Simulation summary

Task: estimate the a mean-field microkinetic model on r²SCAN+rVV10//rev-vdW-DF2 (worse than guessing on published processes) result for thermal ALD growth of rhodium on Rh(111) using Rh(acac)(CO)₂–CH₃CH₂I–H₂ cycles (doses: 10 Pa for 2 s then 100 Pa for 10 s then 100 Pa for 10 s, with 5 s purges, acac: acetylacetonate) (remark: this model missed its lab check; the model has no sink for the precursor's carbon, so any that stays limits growth; saturation is unsure, as dense layers rebuild the surface; the slab's lower magnetic state isn't used; unlimited, CVD-like growth from an endless supply of gas, with solid C favoured).
Answer: net Rh growth per cycle (400 °C) 19 atoms/nm²